Relaxed structures from a DFT study of Ta at the coincidence interface of Rh(111) with Ta-terminated WC-type TaN(0001)

They can include metastable forms and reference structures, such as a clean host or a free molecule. Learned potentials proposed many of the starting structures, and made any amorphous part.

A periodic cell (N39Rh95Ta53), relaxed in r2SCAN with the first 42 atoms held:
187
Lattice="10.7495 0 0 -5.3747 9.3093 0 -5.3747 3.1031 24.1894" pbc="T T T"
Rh 2.995 0.157 0.047
Rh 0.379 0.377 0.047
Rh -3.879 7.311 0.047
N 0.799 2.875 20.367
N 3.673 3.554 20.371
N -4.192 4.278 20.402
N -1.276 5.026 20.371
N 1.623 5.718 20.35
N -6.252 6.426 20.367
N -3.349 7.147 20.393
N -0.427 7.853 20.367
N 2.473 8.575 20.371
N -5.403 9.31 20.393
N -2.502 10.007 20.393
N 0.404 10.711 20.402
N -7.465 11.475 20.402
Ta 0.372 4.586 21.834
Ta 3.23 5.201 21.834
Ta 1.268 7.368 21.834
Ta -3.751 8.821 21.839
Ta 5.277 3.033 21.867
Ta -2.529 3.896 21.867
Ta -4.65 5.93 21.858
Ta -1.665 6.715 21.858
Ta -6.618 8.068 21.858
Ta -0.798 9.489 21.858
Ta -8.628 10.225 21.867
Ta -5.806 11.045 21.858
Ta -2.97 11.681 21.858
Rh 0.361 3.271 24.041
Rh 3.103 3.512 24.026
Rh -1.027 5.54 24.026
Rh 1.623 5.718 23.971
Rh -6.376 5.848 24.041
Rh 0.135 8.035 24.041
Rh -7.955 8.103 24.026
Rh -5.049 8.054 24.039
Rh -2.438 8.081 24.039
Rh -3.767 10.329 24.039
Rh -3.614 5.725 24.094
Rh -6.501 10.251 24.094
Rh -1.139 10.488 24.094
Rh 5.681 1.813 2.128
Rh 8.342 1.875 2.127
Rh 4.304 4.121 2.131
Rh -1.107 4.192 2.133
Rh 1.63 4.164 2.116
Rh 6.959 4.152 2.132
Rh 0.268 6.482 2.118
Rh 2.961 6.502 2.117
Rh 1.66 8.835 2.134
Rh 2.998 1.792 2.163
Rh 0.283 1.893 2.173
Rh -2.469 6.482 2.169
Rh 5.598 6.47 2.177
Rh -3.755 8.816 2.244
Rh -1.023 8.779 2.174
Rh 4.327 8.87 2.164
Rh -1.054 1.087 4.317
Rh 4.303 1.051 4.315
Rh 7.004 1.05 4.322
Rh -2.415 3.4 4.326
Rh 0.277 3.41 4.335
Rh 2.952 3.384 4.334
Rh 5.634 3.375 4.325
Rh -3.776 5.712 4.347
Rh -1.065 5.722 4.339
Rh 1.617 5.7 4.295
Rh 4.279 5.707 4.337
Rh 0.293 8.027 4.335
Rh 2.962 8.035 4.331
Rh 1.619 1.071 4.373
Rh -5.117 8.041 4.378
Rh -2.404 8.035 4.379
Rh -1.08 2.6 6.511
Rh 1.591 2.626 6.547
Rh 4.279 2.619 6.503
Rh 6.986 2.609 6.484
Rh -2.391 4.944 6.516
Rh 0.28 4.943 6.542
Rh 2.941 4.943 6.538
Rh 5.643 4.935 6.515
Rh 4.291 7.243 6.543
Rh -3.752 7.267 6.543
Rh -1.05 7.273 6.545
Rh -5.119 9.588 6.535
Rh -2.419 9.605 6.536
Rh 0.278 9.593 6.529
Rh 2.948 9.567 6.508
Rh 1.614 7.26 6.554
Rh 0.231 1.788 8.731
Rh 8.298 1.776 8.658
Rh 2.916 1.853 8.71
Rh 5.594 1.885 8.653
Rh -1.054 4.128 8.713
Rh 4.307 4.195 8.707
Rh 7.036 4.174 8.654
Rh -2.389 6.512 8.715
Rh 5.687 6.49 8.732
Rh -3.771 8.818 8.725
Ta 1.575 8.805 8.744
Rh 4.29 8.774 8.718
Rh -1.097 8.863 8.739
Rh 1.609 4.163 8.764
Rh 0.259 6.491 8.768
Rh 2.957 6.491 8.77
Rh -2.393 3.279 10.824
Rh 5.705 3.482 10.818
Rh 1.47 10.403 10.864
Rh 0.32 3.306 11.016
Rh 3.036 3.512 11.018
Rh -1.022 5.561 11.032
Rh -3.631 5.683 10.957
Rh 4.335 5.8 11.019
Rh -5.086 8.015 11.021
Rh 0.128 7.982 11.049
Rh 2.815 8.034 11.026
Rh -2.429 8.084 11.017
Rh -6.57 10.26 10.977
Rh -3.815 10.348 11.009
Rh -1.132 10.501 10.961
Rh 1.606 5.718 11.123
Ta -0.429 1.728 13.205
Ta 2.413 2.368 13.206
Ta 5.293 3.036 13.198
Ta -2.526 3.894 13.198
Ta 0.37 4.585 13.245
Ta 3.235 5.198 13.245
Ta -4.64 5.933 13.207
Ta -1.666 6.716 13.21
Ta -6.609 8.077 13.221
Ta -3.747 8.824 13.208
Ta -0.79 9.503 13.208
Ta 2.132 10.215 13.219
Ta 1.275 7.377 13.254
N -2.082 2.164 14.671
N 0.804 2.873 14.699
N 3.679 3.554 14.697
N -4.186 4.284 14.667
N -1.272 5.025 14.7
N 1.626 5.719 14.723
N 4.503 6.428 14.702
N -3.345 7.15 14.669
N -0.425 7.856 14.702
N 2.476 8.581 14.711
N -5.399 9.307 14.67
N -2.5 10.007 14.667
N 0.406 10.711 14.672
Ta 2.455 2.371 16.095
Ta 5.347 3.084 16.091
Ta -2.514 3.814 16.091
Ta 0.382 4.529 16.108
Ta 3.279 5.236 16.108
Ta -4.583 5.954 16.094
Ta -1.687 6.675 16.097
Ta 1.217 7.391 16.112
Ta -6.638 8.11 16.101
Ta -3.748 8.822 16.089
Ta -0.847 9.533 16.095
Ta 2.049 10.259 16.097
Ta -5.813 10.979 16.095
N 0.799 2.853 17.534
N 3.696 3.559 17.534
N -4.168 4.283 17.534
N -1.28 5.006 17.535
N 1.625 5.718 17.537
N -6.229 6.435 17.535
N -3.342 7.15 17.532
N -0.443 7.867 17.535
N 2.461 8.591 17.538
N -5.4 9.305 17.533
N -2.505 10.01 17.532
N 0.391 10.729 17.536
N -7.469 11.456 17.536
Ta 5.345 3.083 18.978
Ta -2.518 3.814 18.978
Ta 0.38 4.529 18.965
Ta 3.276 5.235 18.965
Ta -4.586 5.954 18.973
Ta -1.69 6.675 18.971
Ta 1.217 7.391 18.966
Ta -6.64 8.11 18.972
Ta -3.75 8.821 18.972
Ta -0.849 9.532 18.973
Ta -8.703 10.258 18.98
Ta -5.816 10.979 18.973
Ta -2.921 11.68 18.971

A periodic cell (N39Rh95Ta53), relaxed in r2SCAN with the first 42 atoms held:
187
Lattice="10.7495 0 0 -5.3747 9.3093 0 -5.3747 3.1031 24.1894" pbc="T T T"
Rh 2.995 0.157 0.047
Rh 0.379 0.377 0.047
Rh -3.879 7.311 0.047
N 0.799 2.875 20.367
N 3.673 3.554 20.371
N -4.192 4.278 20.402
N -1.276 5.026 20.371
N 1.623 5.718 20.35
N -6.252 6.426 20.367
N -3.349 7.147 20.393
N -0.427 7.853 20.367
N 2.473 8.575 20.371
N -5.403 9.31 20.393
N -2.502 10.007 20.393
N 0.404 10.711 20.402
N -7.465 11.475 20.402
Ta 0.372 4.586 21.834
Ta 3.23 5.201 21.834
Ta 1.268 7.368 21.834
Ta -3.751 8.821 21.839
Ta 5.277 3.033 21.867
Ta -2.529 3.896 21.867
Ta -4.65 5.93 21.858
Ta -1.665 6.715 21.858
Ta -6.618 8.068 21.858
Ta -0.798 9.489 21.858
Ta -8.628 10.225 21.867
Ta -5.806 11.045 21.858
Ta -2.97 11.681 21.858
Rh 0.361 3.271 24.041
Rh 3.103 3.512 24.026
Rh -1.027 5.54 24.026
Rh 1.623 5.718 23.971
Rh -6.376 5.848 24.041
Rh 0.135 8.035 24.041
Rh -7.955 8.103 24.026
Rh -5.049 8.054 24.039
Rh -2.438 8.081 24.039
Rh -3.767 10.329 24.039
Rh -3.614 5.725 24.094
Rh -6.501 10.251 24.094
Rh -1.139 10.488 24.094
Rh 5.686 1.819 2.133
Rh 8.351 1.877 2.127
Rh 4.31 4.125 2.128
Rh -1.097 4.196 2.126
Rh 1.638 4.166 2.115
Rh 6.965 4.157 2.128
Rh 0.276 6.488 2.116
Rh 2.967 6.508 2.122
Rh 1.669 8.842 2.127
Rh 3.005 1.797 2.165
Rh 0.291 1.896 2.177
Rh -2.463 6.49 2.17
Rh 5.604 6.476 2.178
Rh -3.751 8.824 2.244
Rh -1.018 8.79 2.172
Rh 4.335 8.876 2.168
Rh -1.057 1.086 4.347
Rh 4.326 1.053 4.34
Rh 7.014 1.062 4.318
Rh -2.393 3.418 4.292
Rh 0.287 3.418 4.336
Rh 2.949 3.401 4.305
Rh 5.645 3.384 4.319
Rh -3.765 5.717 4.347
Rh -1.055 5.727 4.334
Rh 1.627 5.721 4.322
Rh 4.29 5.709 4.338
Rh 0.302 8.018 4.306
Rh 2.971 8.043 4.337
Rh 1.631 1.08 4.376
Rh -5.104 8.046 4.377
Rh -2.394 8.043 4.377
Rh -1.067 2.619 6.508
Rh 1.611 2.637 6.536
Rh 4.31 2.631 6.525
Rh 6.997 2.614 6.489
Rh -2.38 4.95 6.505
Rh 2.96 4.945 6.541
Rh 5.662 4.947 6.512
Rh 4.304 7.247 6.548
Rh -3.733 7.268 6.543
Rh -1.034 7.283 6.537
Rh 1.622 7.266 6.542
Rh -5.1 9.597 6.543
Rh -2.406 9.611 6.538
Rh 0.286 9.608 6.514
Rh 2.966 9.579 6.51
Rh 0.292 4.953 6.551
Rh 0.253 1.8 8.739
Rh 8.33 1.788 8.656
Rh 2.927 1.863 8.706
Ta 5.619 1.886 8.676
Rh -1.038 4.141 8.706
Rh -3.692 4.184 8.652
Rh 4.324 4.21 8.709
Rh -5.04 6.497 8.732
Rh -2.368 6.52 8.716
Rh -3.743 8.827 8.722
Rh 1.596 8.813 8.708
Rh 4.314 8.786 8.715
Rh -1.081 8.886 8.733
Rh 1.632 4.168 8.766
Rh 0.276 6.504 8.765
Rh 2.968 6.508 8.772
Rh -2.369 3.291 10.817
Rh 5.728 3.526 10.85
Rh 1.506 10.41 10.852
Rh 0.346 3.319 11.017
Rh 3.063 3.525 11.034
Rh -0.995 5.589 11.021
Rh -3.603 5.706 10.967
Rh 4.342 5.837 11.019
Rh -5.056 8.03 11.011
Rh -2.399 8.1 11.021
Rh 0.185 8.053 11.02
Rh 2.814 8.07 11.034
Rh -6.534 10.269 10.971
Rh -3.789 10.363 11.016
Rh -1.127 10.517 10.975
Rh 1.627 5.728 11.115
Ta -0.433 1.729 13.208
Ta 2.407 2.368 13.212
Ta 5.285 3.01 13.212
Ta -2.538 3.884 13.197
Ta 0.368 4.584 13.242
Ta 3.236 5.193 13.243
Ta -4.646 5.923 13.206
Ta -1.671 6.707 13.209
Ta 1.272 7.37 13.245
Ta -6.613 8.069 13.211
Ta -3.748 8.82 13.209
Ta -0.797 9.484 13.218
Ta 2.122 10.222 13.219
N -2.088 2.157 14.672
N 0.801 2.872 14.7
N 3.677 3.55 14.7
N -4.191 4.277 14.672
N -1.277 5.02 14.697
N 1.625 5.716 14.721
N 4.501 6.425 14.701
N -3.348 7.145 14.667
N -0.427 7.851 14.702
N 2.474 8.572 14.702
N -5.4 9.308 14.669
N -2.504 10.002 14.672
N 0.401 10.702 14.68
Ta 2.453 2.368 16.098
Ta 5.344 3.081 16.096
Ta -2.518 3.811 16.092
Ta 0.379 4.526 16.107
Ta 3.277 5.233 16.108
Ta -4.586 5.951 16.094
Ta -1.69 6.671 16.096
Ta 1.216 7.387 16.109
Ta -6.64 8.107 16.097
Ta -3.751 8.819 16.089
Ta -0.85 9.528 16.098
Ta 2.046 10.254 16.097
Ta -5.816 10.976 16.095
N 0.797 2.851 17.534
N 3.695 3.557 17.536
N -4.17 4.281 17.535
N -1.282 5.003 17.534
N 1.624 5.716 17.536
N -6.231 6.433 17.534
N -3.344 7.148 17.532
N -0.444 7.864 17.535
N 2.46 8.589 17.536
N -5.402 9.303 17.532
N -2.507 10.008 17.533
N 0.39 10.725 17.538
N -7.471 11.453 17.536
Ta 5.344 3.082 18.979
Ta -2.518 3.813 18.978
Ta 0.379 4.528 18.964
Ta 3.276 5.234 18.965
Ta -4.587 5.953 18.973
Ta -1.69 6.673 18.971
Ta 1.216 7.389 18.965
Ta -6.641 8.109 18.972
Ta -3.751 8.82 18.972
Ta -0.85 9.53 18.974
Ta -8.704 10.257 18.98
Ta -5.817 10.978 18.973
Ta -2.922 11.678 18.972

A periodic cell (N39Rh95Ta53), relaxed in r2SCAN with the first 42 atoms held:
187
Lattice="10.7495 0 0 -5.3747 9.3093 0 -5.3747 3.1031 24.1894" pbc="T T T"
Rh 2.995 0.157 0.047
Rh 0.379 0.377 0.047
Rh -3.879 7.311 0.047
N 0.799 2.875 20.367
N 3.673 3.554 20.371
N -4.192 4.278 20.402
N -1.276 5.026 20.371
N 1.623 5.718 20.35
N -6.252 6.426 20.367
N -3.349 7.147 20.393
N -0.427 7.853 20.367
N 2.473 8.575 20.371
N -5.403 9.31 20.393
N -2.502 10.007 20.393
N 0.404 10.711 20.402
N -7.465 11.475 20.402
Ta 0.372 4.586 21.834
Ta 3.23 5.201 21.834
Ta 1.268 7.368 21.834
Ta -3.751 8.821 21.839
Ta 5.277 3.033 21.867
Ta -2.529 3.896 21.867
Ta -4.65 5.93 21.858
Ta -1.665 6.715 21.858
Ta -6.618 8.068 21.858
Ta -0.798 9.489 21.858
Ta -8.628 10.225 21.867
Ta -5.806 11.045 21.858
Ta -2.97 11.681 21.858
Rh 0.361 3.271 24.041
Rh 3.103 3.512 24.026
Rh -1.027 5.54 24.026
Rh 1.623 5.718 23.971
Rh -6.376 5.848 24.041
Rh 0.135 8.035 24.041
Rh -7.955 8.103 24.026
Rh -5.049 8.054 24.039
Rh -2.438 8.081 24.039
Rh -3.767 10.329 24.039
Rh -3.614 5.725 24.094
Rh -6.501 10.251 24.094
Rh -1.139 10.488 24.094
Rh 5.664 1.816 2.128
Rh 8.328 1.877 2.127
Rh 4.285 4.124 2.127
Rh -1.119 4.193 2.133
Rh 1.615 4.166 2.118
Rh 6.942 4.155 2.124
Rh 0.257 6.484 2.114
Rh 2.943 6.506 2.12
Rh 1.647 8.839 2.129
Rh 2.983 1.796 2.168
Rh 0.267 1.895 2.172
Rh -2.483 6.486 2.163
Rh 5.58 6.476 2.172
Rh -3.772 8.822 2.24
Rh -1.036 8.785 2.175
Rh 4.311 8.877 2.165
Rh 4.291 1.049 4.341
Rh -1.094 1.077 4.344
Rh 6.978 1.054 4.316
Rh -2.443 3.406 4.309
Rh 0.244 3.419 4.323
Rh 2.926 3.393 4.33
Rh 5.608 3.385 4.312
Rh -3.806 5.718 4.337
Rh -1.092 5.725 4.323
Rh 1.592 5.722 4.318
Rh 4.255 5.713 4.331
Rh 0.27 8.032 4.329
Rh 2.938 8.042 4.336
Rh 1.592 1.073 4.366
Rh -5.14 8.044 4.37
Rh -2.432 8.037 4.364
Rh -1.115 2.614 6.506
Rh 1.543 2.641 6.502
Rh 4.248 2.634 6.495
Rh 6.968 2.625 6.454
Rh -2.43 4.948 6.495
Rh 0.238 4.947 6.542
Rh 5.612 4.946 6.505
Rh 2.906 4.953 6.543
Rh -3.782 7.27 6.531
Rh -1.084 7.255 6.501
Rh 4.261 7.253 6.543
Rh -5.147 9.593 6.533
Rh -2.45 9.606 6.521
Rh 0.236 9.602 6.511
Rh 2.914 9.577 6.519
Rh 1.575 7.266 6.553
Rh 5.573 1.895 8.646
Rh 6.992 4.183 8.641
Rh 0.188 1.804 8.715
Rh 8.255 1.785 8.667
Rh 2.867 1.874 8.682
Rh -1.107 4.13 8.714
Rh 4.254 4.221 8.692
Rh -2.425 6.516 8.705
Rh 5.656 6.501 8.733
Rh -3.806 8.826 8.71
Rh -1.136 8.843 8.724
Rh 1.533 8.824 8.735
Rh 4.261 8.796 8.726
Rh 1.555 4.168 8.758
Rh 0.219 6.496 8.761
Rh 2.908 6.51 8.775
Rh -2.484 3.281 10.818
Rh 5.631 3.512 10.801
Ta -1.248 10.516 10.758
Rh -3.678 5.692 10.943
Rh 1.331 10.371 10.917
Rh 0.238 3.318 11.009
Rh 2.977 3.518 11.019
Rh -1.072 5.573 11.022
Rh 4.28 5.838 11.011
Rh -5.116 8.038 11.007
Rh -2.463 8.101 11.013
Rh -6.624 10.277 10.982
Rh -3.864 10.38 10.993
Rh 1.557 5.745 11.119
Rh 0.103 7.975 11.064
Rh 2.744 8.085 11.054
Ta -0.41 1.712 13.209
Ta 2.427 2.355 13.218
Ta 5.334 3.02 13.194
Ta -2.492 3.9 13.193
Ta 0.378 4.586 13.24
Ta 3.252 5.192 13.243
Ta -4.63 5.939 13.204
Ta -1.641 6.73 13.215
Ta -6.596 8.068 13.212
Ta -3.711 8.825 13.208
Ta 2.162 10.226 13.228
Ta 1.298 7.368 13.257
Ta -0.744 9.466 13.26
N -2.061 2.162 14.675
N 0.821 2.87 14.698
N 3.701 3.542 14.688
N -4.164 4.281 14.661
N -1.254 5.026 14.703
N 1.642 5.713 14.725
N 4.517 6.423 14.701
N -3.332 7.15 14.67
N -0.404 7.846 14.713
N 2.494 8.577 14.71
N -5.382 9.303 14.67
N -2.483 9.997 14.679
N 0.438 10.71 14.684
Ta 2.471 2.367 16.098
Ta 5.364 3.081 16.091
Ta -2.5 3.814 16.091
Ta 0.396 4.527 16.107
Ta 3.293 5.231 16.107
Ta -4.57 5.951 16.093
Ta -1.676 6.672 16.101
Ta 1.233 7.388 16.116
Ta -6.625 8.106 16.099
Ta -3.736 8.819 16.092
Ta -0.833 9.531 16.106
Ta 2.065 10.256 16.103
Ta -5.798 10.977 16.095
N 0.81 2.852 17.534
N 3.707 3.557 17.534
N -4.159 4.281 17.533
N -1.271 5.003 17.536
N 1.636 5.715 17.537
N -6.22 6.432 17.534
N -3.334 7.148 17.533
N -0.434 7.865 17.539
N 2.471 8.589 17.539
N -5.39 9.303 17.533
N -2.496 10.008 17.536
N 0.401 10.728 17.54
N -7.459 11.455 17.537
Ta 5.35 3.083 18.979
Ta -2.513 3.813 18.978
Ta 0.385 4.528 18.965
Ta 3.281 5.234 18.964
Ta -4.581 5.952 18.973
Ta -1.685 6.673 18.973
Ta 1.222 7.389 18.967
Ta -6.635 8.109 18.973
Ta -3.746 8.82 18.973
Ta -0.844 9.531 18.977
Ta -8.698 10.257 18.982
Ta -5.811 10.978 18.974
Ta -2.917 11.679 18.972

A slab (N39Rh95Ta53, net moment 5.7 μB), relaxed in r2SCAN with the first 42 atoms held:
187
Lattice="10.7495 0 0 -5.3747 9.3093 0 0 0 34.85" pbc="T T F"
N 0.803 2.876 13.643
N 3.677 3.555 13.647
N -1.272 5.027 13.647
N 1.627 5.719 13.626
N 4.501 6.427 13.643
N -0.423 7.855 13.643
N 2.477 8.576 13.647
N 10.725 0.002 13.669
N 2.876 0.699 13.669
N 5.783 1.403 13.678
N 8.663 2.167 13.678
N 6.561 4.279 13.678
N -3.345 7.148 13.669
Ta 4.581 0.181 15.133
Ta 7.5 0.917 15.143
Ta -0.427 1.738 15.133
Ta 2.408 2.373 15.134
Ta 5.281 3.034 15.143
Ta 8.224 3.897 15.143
Ta 0.376 4.587 15.11
Ta 3.234 5.202 15.11
Ta 6.103 5.931 15.133
Ta -1.661 6.716 15.134
Ta 1.272 7.369 15.11
Ta 4.135 8.069 15.134
Ta -3.747 8.822 15.115
Rh 1.627 5.719 17.247
Rh 1.612 1.021 17.314
Rh 0.365 3.272 17.317
Rh 3.107 3.513 17.302
Rh -1.023 5.542 17.302
Rh 4.377 5.85 17.317
Rh 0.139 8.036 17.317
Rh -2.434 8.082 17.314
Rh 2.798 8.104 17.302
Rh 5.704 8.055 17.314
Rh 9.627 0.943 17.37
Rh 4.24 1.18 17.37
Rh 7.139 5.726 17.37
Rh 6.875 1.106 17.512
Rh 8.373 3.261 17.512
Rh 5.757 3.482 17.512
Ta 4.521 0.229 6.504
Ta 7.415 0.946 6.505
Ta -0.44 1.661 6.504
Ta 2.454 2.376 6.503
Ta 5.349 3.093 6.505
Ta 8.241 3.809 6.505
Ta 0.386 4.525 6.5
Ta 3.281 5.241 6.5
Ta 6.175 5.957 6.504
Ta -1.681 6.674 6.503
Ta 1.214 7.391 6.5
Ta 4.108 8.107 6.503
Ta -3.748 8.822 6.505
N 2.868 0.705 7.97
N 5.762 1.422 7.971
N 8.656 2.139 7.971
N 0.8 2.854 7.968
N 3.695 3.569 7.968
N 6.588 4.287 7.971
N -1.269 5.003 7.968
N 1.627 5.719 7.964
N 4.522 6.436 7.968
N -3.335 7.152 7.97
N -0.441 7.868 7.968
N 2.455 8.585 7.968
N 5.349 9.301 7.97
Ta 4.522 0.228 9.37
Ta 7.417 0.946 9.371
Ta -0.44 1.663 9.37
Ta 2.455 2.376 9.367
Ta 5.348 3.092 9.371
Ta 8.241 3.81 9.371
Ta 0.386 4.526 9.363
Ta 3.281 5.241 9.363
Ta 6.174 5.958 9.37
Ta -1.682 6.674 9.367
Ta 1.215 7.391 9.363
Ta 4.109 8.107 9.367
Ta -3.748 8.822 9.37
N 2.87 0.704 10.811
N 5.765 1.421 10.813
N 8.655 2.143 10.812
N 0.8 2.855 10.804
N 3.696 3.566 10.805
N 6.585 4.285 10.813
N -1.272 5.005 10.805
N 1.627 5.719 10.796
N 4.521 6.435 10.804
N -3.337 7.151 10.811
N -0.44 7.867 10.804
N 2.458 8.588 10.805
N 5.349 9.303 10.811
Ta 2.456 2.373 12.246
Ta 0.384 4.53 12.235
Ta 3.279 5.237 12.235
Ta -1.685 6.675 12.246
Ta 1.219 7.391 12.235
Ta 4.111 8.11 12.246
Ta 4.528 0.224 12.25
Ta 7.423 0.948 12.256
Ta -0.439 1.67 12.25
Ta 5.347 3.086 12.256
Ta 8.236 3.815 12.256
Ta 6.167 5.955 12.25
Ta -3.748 8.822 12.251
Rh 0.277 0.277 19.593
Rh 2.965 0.302 19.592
Rh 5.601 0.266 19.637
Rh 8.292 0.278 19.63
Rh -1.009 2.577 19.636
Rh 1.668 2.633 19.603
Rh 4.334 2.67 19.63
Rh -2.365 4.901 19.63
Rh 0.314 4.92 19.602
Rh 2.977 4.981 19.601
Rh 5.669 5.007 19.637
Rh -1.064 7.228 19.604
Rh -3.731 7.271 19.593
Rh 1.592 7.258 19.601
Rh 4.28 7.298 19.603
Rh 7.003 2.617 19.706
Rh 0.301 1.828 21.805
Rh 2.982 1.845 21.806
Rh 5.651 1.843 21.832
Rh 8.349 1.832 21.831
Rh -1.027 4.153 21.79
Rh 1.645 4.165 21.806
Rh 4.313 4.202 21.789
Rh 7.011 4.174 21.831
Rh -2.403 6.485 21.806
Rh 0.274 6.483 21.806
Rh 2.966 6.51 21.805
Rh 5.662 6.516 21.805
Rh -3.746 8.822 21.794
Rh -1.078 8.815 21.806
Rh 1.601 8.803 21.79
Rh 4.307 8.828 21.806
Rh 1.634 1.068 24.018
Rh 4.317 1.061 24.014
Rh 7.004 1.067 24.013
Rh 9.696 1.066 24.014
Rh 0.291 3.393 24.012
Rh 2.978 3.394 24.01
Rh 5.664 3.392 24.014
Rh 8.348 3.39 24.012
Rh -1.057 5.715 24.011
Rh 1.631 5.719 24.006
Rh 4.316 5.723 24.012
Rh 7.002 5.721 24.013
Rh -2.4 8.043 24.019
Rh 0.285 8.043 24.012
Rh 2.97 8.049 24.011
Rh 5.658 8.049 24.017
Rh 0.283 0.292 26.194
Rh 2.975 0.289 26.195
Rh 5.664 0.298 26.194
Rh 8.342 0.299 26.194
Rh -1.07 2.617 26.194
Rh 1.631 2.617 26.191
Rh 4.327 2.615 26.192
Rh -2.408 4.935 26.194
Rh 0.284 4.942 26.192
Rh 2.976 4.943 26.191
Rh 5.665 4.935 26.193
Rh -3.748 7.269 26.194
Rh -1.059 7.269 26.191
Rh 1.628 7.273 26.192
Rh 4.315 7.273 26.191
Ta 7.004 2.617 26.284
Rh 0.302 1.841 28.344
Rh 2.968 1.839 28.346
Rh 1.635 4.164 28.336
Rh -2.397 6.504 28.345
Rh 0.285 6.496 28.336
Rh 2.979 6.497 28.336
Rh 5.656 6.506 28.345
Rh -3.743 8.823 28.343
Rh -1.061 8.811 28.345
Rh 4.326 8.816 28.345
Rh 5.66 1.837 28.39
Rh 8.355 1.839 28.39
Rh -1.061 4.164 28.352
Rh 4.327 4.165 28.353
Rh 7.005 4.172 28.39
Rh 1.631 8.829 28.353
